| Compound | Space group | System | Method | Workfunction [eV] |
|---|---|---|---|---|
| (11-20) Nb2Zr2CN3 surface | R3m, No. 160 | 7.9 Å thick | TM | 3.31 |